r2SCAN+rVV10 gives the (111) Bi3O5 surface (C2/m) (remark: perhaps lowered by a distortion) a surface energy of 0.56 J/m².
r2SCAN predicts that PdAl2 (Fm-3m) has a relative energy of the rutile form of 368 meV per atom.
r2SCAN+rVV10 predicts that Hg2SiSe2S2 (C2) has a net moment of 0.00 μB per atom.
the RPA on the spins' coupling (on r2SCAN+U's orbitals) gives alpha-PbO2-type MnF2 a lead of parallel spins by the RPA of -17 meV per magnetic atom and a coupling across one anion by the RPA of -2.1 meV.